Within r²SCAN+D3(BJ), Mg$_{2}$SbSe$_{2}$ (space group P6$_{3}$/mmc) (on the lattice of Mg2SbTe2) (remark: doubtful) is found to have a D(E) averaged from about 0.2 eV below to about 0.2 eV above E$_{F}$ of 1.183 states/eV per atom.
Within DFT (PBE), Ti$_{2}$CN (space group Imm2) is found to have a D(E) averaged from about 0.2 eV below to about 0.2 eV above E$_{F}$ of 0.661 states/eV per atom and an avg. Fermi velocity v$_{F}$ of 2.556 10⁵ m/s.
Heusler Co2MnSi (space group Fm-3m) (+2.25% shear strain between [110] and [001]) was studied in AM05, where its D(E) averaged from about 0.2 eV below to about 0.2 eV above E$_{F}$ equals 0.320 states/eV per atom, its avg. Fermi velocity v$_{F}$ equals 4.887 10⁵ m/s, its spin polarization near E$_{F}$ equals 87.69 %, its highest spin magnetic moment among all atomic sites equals 2.958 μB, its energy difference ΔE with respect to the unstrained lattice equals 2.917 meV atom⁻¹ and its shearing stress equals 3.797 GPa. As measured, unstrained Co2MnSi (L21, Fm-3m) has an ordered moment of 3.6 μB (for Mn).
Fe4Co3Mn (space group P4/mmm) was studied in AM05, where its D(E) averaged from about 0.2 eV below to about 0.2 eV above E$_{F}$ equals 0.962 states/eV per atom, its spin polarization near E$_{F}$ equals -8.20 % and its highest spin magnetic moment among all atomic sites equals 2.672 μB.
Within PW91+SOC, NiTi (space group P$\bar{6}$m2) (at 7.5 GPa) is found to have a D(E) averaged from about 0.2 eV below to about 0.2 eV above E$_{F}$ of 1.274 states/eV per atom and an avg. Fermi velocity v$_{F}$ of 2.398 10⁵ m/s.
Mo$_{3}$WN$_{4}$ (space group P$\bar{6}$m2) (+3.38% shear strain between [11-20] and [1-100]) was studied in r2SCAN meta-GGA, where its D(E) averaged from about 0.2 eV below to about 0.2 eV above E$_{F}$ equals 0.345 states/eV per atom.
Within DFT-LDA, InCuNCl (space group R3m) (remark: doubtful) is found to have a D(E) averaged from about 0.2 eV below to about 0.2 eV above E$_{F}$ of 0.107 states/eV per atom.
MoNb$_{2}$ZrN$_{4}$ (space group P3m1) (on the lattice of ZrW2MoN4) was studied in DFT-LDA, where its D(E) averaged from about 0.2 eV below to about 0.2 eV above E$_{F}$ equals 0.288 states/eV per atom.
K2ZrWO6 (space group P4/mmm) (+3% shear strain between [110] and [001]) was studied in DFT (PBE), where its D(E) averaged from about 0.2 eV below to about 0.2 eV above E$_{F}$ equals 0.092 states/eV per atom.
Sn$_{2}$Cu$_{3}$Ag$_{3}$ (space group Pm) (-1.5% biaxial strain in the (001) plane) was studied in DFT (PBEsol), where its D(E) averaged from about 0.2 eV below to about 0.2 eV above E$_{F}$ equals 0.280 states/eV per atom and its average in-plane normal stress (+ tensile, − compressive) equals -2.357 GPa.
Within PBE+rVV10L, CoMnLi$_{2}$P$_{2}$ (space group P$\bar{4}$m2) (-0.5% biaxial strain in the (001) plane) is found to have a D(E) averaged from about 0.2 eV below to about 0.2 eV above E$_{F}$ of 0.561 states/eV per atom, an energy difference ΔE with respect to the unstrained lattice of 0.421 meV atom⁻¹ and an average in-plane normal stress (+ tensile, − compressive) of -0.978 GPa.
Within rSCAN, CrN (space group P6$_{3}$/mmc) (on the lattice of WN) is found to have a D(E) averaged from about 0.2 eV below to about 0.2 eV above E$_{F}$ of 0.271 states/eV per atom, an avg. Fermi velocity v$_{F}$ of 1.913 10⁵ m/s, a spin polarization near E$_{F}$ of 72.50 % and a highest spin magnetic moment among all atomic sites of 3.086 μB. When unstrained CrN (orthorhombic, Pnma) is measured, the ordered moment is 2.4 μB (for Cr).